Simulation summary

gallium oxide hydroxide (GaO(OH)) (space group R3m) by DFT (r2SCAN) (remark: without LO-TO splitting) → highest phonon wavenumber at q = 0 (without LO–TO splitting) 2651 cm-1